Calculated properties

Formula  Space group  expt.  Theory  Result
CsH4IF4  I-4  -  GGA-PBE  theoretical band gap 4.22 eV
CoO  P6₃/mmc  CoO (halite, Fm-3m): density 6.45 g/cm³ (calculated from molar volume)  r2SCAN+U+rVV10  density 6.47 g/cm³; energy above competing phases 103 meV/atom